Calculations on the (110) surface of Ba2MgAu (space group P4/mmm) (11.4 Å film) with r2SCAN yield a surface formation energy of 0.42 J m⁻².